| compound | symmetry | case | theory | remark | calculated band gap [eV] |
|---|---|---|---|---|---|
| Mg-Au-Zn compound Mg₃Au₄Zn | P4/mmm | (110) face, 4.6 Å thick film | rev-vdW-DF2 | - | 0.00 |
| K₂Mg₂Si₂O₇ | P-31m | (10-10) face, 8.8 Å thick film | sX-LDA | - | 4.49 |
| CsBiSTe | R3m | - | HSE06 hybrid DFT | - | 1.85 |
| Co-Sn compound CoSn₂ | I4/mcm | (100) face, 9.4 Å thick film | HSE06 hybrid DFT | - | 0.00 |
| palladium selenide PdSe₂ | - | (11-20)-oriented film, thickness t ≈ 8 Å | HSE06 hybrid DFT | - | 0.00 |
| KInSbH | R3m | (11-20) face, 6.8 Å thick film | HISS | - | 1.14 |
| Ga₅As₂Sb₃ | I-4m2 | (100) face, 4.2 Å thick film | r²SCAN+rVV10 | - | 0.95 |
| PuGe3 | Pm-3m | - | HISS | not the ground state | 0.00 |
| Zr-Pd-Cu compound ZrPd₂Cu | - | (100)-oriented film, film thickness ca. 8 Å, Miller indices {110} in the underlying tetragonal lattice, Ni substitution at the outermost Cu positions | HSE06 hybrid DFT | - | 0.00 |
| AgTeF6 | Fm-3m | (001) surface, 8.6 Å film | TM | - | 0.00 |
| Hg₂Mg₂Zn₂SSe₅ | Cm | - | HSE06 hybrid DFT | - | 1.74 |
| Y2TiMnGa2B | Cm | - | HSE06 hybrid DFT | - | 0.00 |
| Hg₂Zn₃S₄Se | Cm | (010) face, 3.9 Å thick film | HISS | - | 3.33 |
| silver arsenide AgAs₂ | P2₁/c | - | sX-LDA | - | 0.74 |
| cesium copper cadmium sulfide CsCuCdS₂ | Cmme | - | DSH | - | 4.11 |
| indium aluminum nitride In₄AlN₅ | I-4m2 | - | HSE06 hybrid DFT | - | 1.07 |
| NbRu3Ge2 | P4/mmm | (110) surface, 6.3 Å film | r2SCAN meta-GGA | - | 0.00 |
| rhodium nickel silicide RhNi₃Si₂ | Pmc2₁ | - | HSE06 hybrid DFT | - | 0.00 |
| MgCd₄S₃TeSe | Pm | - | revM06 | - | 2.67 |
| Sc₂PSbO₈ | Cmmm | - | r²SCAN+rVV10 | - | 1.74 |
| lanthanum palladium telluride LaPd₆Te₂ | I4mm | (100) face, 8.2 Å thick film | HSE06 hybrid DFT | - | 0.00 |
| Nb-Mo-Rh compound Nb₆Mo₅Rh | Immm | (001) face, 6.8 Å thick film | HSE06 hybrid DFT | - | 0.00 |
| Cu-In-Sn compound CuIn₂Sn₂ | C2/c | (110) face, 11.2 Å thick film | HSE06 hybrid DFT | - | 0.00 |
| barium strontium gallium silicide BaSr₂Ga₂Si₂ | - | (010)-oriented film, approximately 12 Å thick, indexed in the ordered unit cell, with Ca on the outermost Ba sites | HISS | - | 0.00 |
| barium magnesium oxide BaMgO₂ | Pnma | (001) face, 12.0 Å thick film | HISS+SOC | - | 4.89 |
| Y5ScCu4 | P4/mmm | - | HSE06 hybrid DFT | - | 0.00 |
| MgGa2Te4 | I-42m | (101) surface, 21.4 Å film | HISS | - | 1.85 |
| CeH2P2O6 | P-3m1 | - | HSE06+D3 | - | 3.43 |
| Sc₅Se₄S | Immm | (010) face, 5.3 Å thick film | HSE06 hybrid DFT | - | 0.00 |
| Cu-Zn-Al compound Cu₅Zn₂Al | - | (100)-oriented film, thickness ≈ 7 Å, indexed as {110} in the underlying tetragonal cell | GAM | - | 0.00 |
| magnesium zirconium arsenide MgZr₂As₂ | P4/mbm | - | DFT-LDA | - | 0.00 |
| titanium rhodium phosphide TiRhP | P-62m | (10-10) face, 21.5 Å thick film | MS-PBEl | - | 0.00 |